Relaxed structures from a DFT study of C on Ge's site next to Sn on Ge's site in Ge (Fd-3m); at the measured lattice

They can include metastable forms, forms that only their symmetry keeps from distorting, and reference structures, such as a clean host or a free molecule. Many lattices were held, and may come from another functional. Learned potentials proposed many of the starting structures, and made any amorphous part.

A supercell with the defect (1 C, 62 Ge and 1 Sn atoms), relaxed in r2SCAN:
64
Lattice="-11.3141 0.0001 0 -0.0001 11.3155 0 0 0 -11.3156" pbc="T T T"
Ge -4.882 0.634 -10.618
Ge -7.765 3.55 -10.604
Ge -2.125 3.537 -10.605
Ge -10.68 6.433 -10.618
Ge -4.911 6.404 -10.592
Ge -7.777 9.19 -10.605
Ge -10.591 0.723 -10.536
C -2.213 9.103 -10.518
Ge -0.929 7.943 -9.357
Ge -3.372 10.386 -9.357
Ge -6.331 2.083 -9.199
Ge -0.704 2.143 -9.17
Ge -3.547 4.942 -9.182
Ge -9.231 4.984 -9.199
Ge -6.373 7.768 -9.182
Ge -9.172 10.612 -9.17
Ge -2.112 0.634 -7.847
Ge -7.766 0.704 -7.768
Ge -10.61 3.549 -7.768
Ge -4.957 3.518 -7.772
Ge -7.797 6.358 -7.772
Ge -2.138 6.404 -7.819
Ge -10.68 9.204 -7.847
Ge -4.911 9.177 -7.819
Ge -9.194 2.121 -6.362
Ge -3.53 2.084 -6.398
Ge -6.374 4.941 -6.355
Ge -0.71 4.983 -6.397
Ge -9.231 7.785 -6.398
Ge -3.547 7.768 -6.356
Ge -6.332 10.605 -6.397
Ge -0.706 10.609 -6.365
Ge -4.962 0.705 -4.964
Ge -2.126 3.55 -4.964
Ge -10.61 6.353 -4.964
Ge -7.765 9.19 -4.964
Ge -2.125 9.19 -4.952
Ge -10.612 0.702 -4.947
Ge -7.788 3.527 -4.942
Ge -4.958 6.357 -4.933
Ge -0.703 7.755 -3.558
Ge -3.56 10.612 -3.558
Ge -6.367 2.121 -3.535
Ge -0.71 2.12 -3.533
Ge -9.194 4.948 -3.535
Ge -3.53 4.984 -3.498
Ge -6.331 7.785 -3.498
Ge -9.195 10.605 -3.533
Ge -7.782 0.703 -2.117
Ge -2.194 0.724 -2.139
Ge -10.612 3.532 -2.117
Ge -4.962 3.549 -2.119
Ge -7.765 6.353 -2.119
Ge -10.59 9.121 -2.139
Ge -2.111 6.433 -2.049
Ge -4.882 9.204 -2.049
Ge -9.195 2.12 -0.703
Ge -3.559 2.143 -0.711
Ge -6.331 4.983 -0.704
Ge -0.706 4.952 -0.708
Ge -9.171 7.756 -0.71
Ge -6.363 10.61 -0.708
Ge -3.372 7.943 -0.485
Sn -0.893 10.422 -0.522

A supercell with the defect (1 C, 62 Ge and 1 Sn atoms), relaxed in HSE06:
64
Lattice="-11.3141 0.0001 0 -0.0001 11.3155 0 0 0 -11.3156" pbc="T T T"
Ge -4.882 0.632 -10.616
Ge -7.769 3.546 -10.604
Ge -2.123 3.536 -10.607
Ge -10.682 6.433 -10.616
Ge -4.911 6.404 -10.595
Ge -7.778 9.192 -10.607
Ge -10.596 0.718 -10.538
C -2.213 9.102 -10.517
Ge -0.933 7.946 -9.361
Ge -3.369 10.383 -9.361
Ge -6.33 2.083 -9.199
Ge -0.705 2.139 -9.172
Ge -3.543 4.945 -9.186
Ge -9.232 4.984 -9.199
Ge -6.37 7.772 -9.186
Ge -9.175 10.61 -9.172
Ge -2.115 0.632 -7.848
Ge -7.769 0.703 -7.769
Ge -10.611 3.546 -7.769
Ge -4.954 3.52 -7.776
Ge -7.795 6.361 -7.776
Ge -2.135 6.404 -7.818
Ge -10.683 9.2 -7.848
Ge -4.911 9.181 -7.818
Ge -9.191 2.123 -6.364
Ge -3.531 2.083 -6.398
Ge -6.368 4.947 -6.361
Ge -0.71 4.98 -6.395
Ge -9.231 7.784 -6.398
Ge -3.543 7.772 -6.359
Ge -6.335 10.606 -6.395
Ge -0.705 10.611 -6.367
Ge -4.961 0.703 -4.961
Ge -2.126 3.546 -4.96
Ge -10.611 6.354 -4.961
Ge -7.769 9.189 -4.96
Ge -2.123 9.192 -4.951
Ge -10.61 0.704 -4.948
Ge -7.782 3.532 -4.947
Ge -4.954 6.361 -4.935
Ge -0.705 7.758 -3.554
Ge -3.557 10.61 -3.554
Ge -6.365 2.123 -3.538
Ge -0.709 2.117 -3.531
Ge -9.191 4.949 -3.537
Ge -3.531 4.984 -3.497
Ge -6.331 7.784 -3.497
Ge -9.197 10.607 -3.531
Ge -7.781 0.705 -2.119
Ge -2.192 0.718 -2.133
Ge -10.61 3.533 -2.119
Ge -4.96 3.546 -2.117
Ge -7.768 6.354 -2.117
Ge -10.596 9.123 -2.133
Ge -2.115 6.433 -2.046
Ge -4.881 9.201 -2.046
Ge -9.197 2.117 -0.705
Ge -3.557 2.14 -0.709
Ge -6.334 4.981 -0.704
Ge -0.705 4.952 -0.71
Ge -9.174 7.758 -0.709
Ge -6.363 10.611 -0.71
Ge -3.368 7.947 -0.481
Sn -0.9 10.415 -0.515

A supercell with the defect (1 C, 62 Ge and 1 Sn atoms), relaxed in PBEsol:
64
Lattice="-11.3141 0.0001 0 -0.0001 11.3155 0 0 0 -11.3156" pbc="T T T"
Ge -4.878 0.63 -10.615
Ge -7.768 3.546 -10.603
Ge -2.123 3.538 -10.607
Ge -10.684 6.437 -10.615
Ge -4.911 6.404 -10.597
Ge -7.777 9.193 -10.607
Ge -10.598 0.716 -10.54
C -2.221 9.094 -10.509
Ge -0.935 7.947 -9.361
Ge -3.369 10.38 -9.361
Ge -6.329 2.081 -9.199
Ge -0.706 2.14 -9.173
Ge -3.543 4.945 -9.186
Ge -9.233 4.986 -9.199
Ge -6.369 7.772 -9.186
Ge -9.174 10.61 -9.173
Ge -2.115 0.63 -7.851
Ge -10.685 9.2 -7.851
Ge -7.769 0.703 -7.77
Ge -10.611 3.546 -7.77
Ge -4.954 3.519 -7.775
Ge -7.795 6.361 -7.775
Ge -2.132 6.403 -7.818
Ge -4.912 9.183 -7.818
Ge -9.191 2.123 -6.364
Ge -3.53 2.082 -6.399
Ge -6.368 4.947 -6.361
Ge -0.708 4.98 -6.395
Ge -9.233 7.785 -6.399
Ge -3.543 7.772 -6.359
Ge -6.335 10.607 -6.395
Ge -0.704 10.612 -6.368
Ge -4.961 0.703 -4.961
Ge -2.127 3.546 -4.96
Ge -10.611 6.354 -4.961
Ge -7.769 9.188 -4.96
Ge -2.123 9.193 -4.953
Ge -10.61 0.705 -4.948
Ge -7.782 3.532 -4.947
Ge -4.954 6.361 -4.934
Ge -0.705 7.758 -3.556
Ge -3.557 10.61 -3.556
Ge -6.365 2.123 -3.537
Ge -0.708 2.117 -3.531
Ge -9.191 4.95 -3.537
Ge -3.53 4.986 -3.495
Ge -6.329 7.785 -3.495
Ge -9.197 10.607 -3.531
Ge -7.781 0.705 -2.119
Ge -2.192 0.717 -2.133
Ge -10.609 3.534 -2.119
Ge -4.96 3.546 -2.118
Ge -7.769 6.355 -2.118
Ge -10.597 9.123 -2.132
Ge -2.115 6.437 -2.044
Ge -4.878 9.201 -2.044
Ge -9.197 2.117 -0.704
Ge -3.556 2.141 -0.709
Ge -6.334 4.981 -0.705
Ge -0.703 4.954 -0.711
Ge -9.173 7.759 -0.708
Ge -6.361 10.612 -0.711
Ge -3.368 7.947 -0.478
Sn -0.907 10.409 -0.51

A supercell with the defect (1 C, 62 Ge and 1 Sn atoms), relaxed in RPBE:
64
Lattice="-11.3141 0.0001 0 -0.0001 11.3155 0 0 0 -11.3156" pbc="T T T"
Ge -4.878 0.63 -10.613
Ge -7.768 3.546 -10.602
Ge -2.122 3.538 -10.608
Ge -10.684 6.437 -10.613
Ge -4.912 6.403 -10.599
Ge -7.777 9.193 -10.608
Ge -10.597 0.717 -10.542
C -2.22 9.095 -10.51
Ge -0.934 7.944 -9.358
Ge -3.371 10.382 -9.359
Ge -6.329 2.081 -9.201
Ge -0.707 2.14 -9.173
Ge -3.543 4.945 -9.186
Ge -9.233 4.986 -9.201
Ge -6.37 7.772 -9.186
Ge -9.174 10.609 -9.173
Ge -2.118 0.63 -7.852
Ge -10.684 9.198 -7.851
Ge -7.769 0.704 -7.77
Ge -10.61 3.546 -7.77
Ge -4.954 3.519 -7.776
Ge -7.795 6.361 -7.776
Ge -2.131 6.403 -7.817
Ge -4.912 9.184 -7.817
Ge -9.191 2.124 -6.364
Ge -3.529 2.081 -6.399
Ge -6.367 4.947 -6.362
Ge -0.709 4.979 -6.394
Ge -9.233 7.787 -6.399
Ge -3.543 7.772 -6.359
Ge -6.336 10.606 -6.394
Ge -0.704 10.612 -6.368
Ge -4.961 0.704 -4.961
Ge -2.128 3.546 -4.96
Ge -10.61 6.354 -4.961
Ge -7.769 9.188 -4.96
Ge -2.122 9.193 -4.953
Ge -10.609 0.705 -4.949
Ge -7.782 3.533 -4.948
Ge -4.954 6.361 -4.934
Ge -0.706 7.758 -3.555
Ge -3.557 10.609 -3.555
Ge -6.365 2.124 -3.538
Ge -0.709 2.117 -3.531
Ge -9.191 4.95 -3.538
Ge -3.529 4.986 -3.495
Ge -6.329 7.787 -3.495
Ge -9.197 10.607 -3.531
Ge -7.781 0.705 -2.12
Ge -2.19 0.718 -2.133
Ge -10.609 3.534 -2.12
Ge -4.96 3.546 -2.119
Ge -7.768 6.355 -2.119
Ge -10.596 9.126 -2.133
Ge -2.117 6.437 -2.045
Ge -4.878 9.198 -2.045
Ge -9.197 2.117 -0.704
Ge -3.557 2.141 -0.708
Ge -6.335 4.98 -0.704
Ge -0.704 4.954 -0.711
Ge -9.174 7.758 -0.708
Ge -6.361 10.612 -0.711
Ge -3.371 7.945 -0.48
Sn -0.905 10.411 -0.511
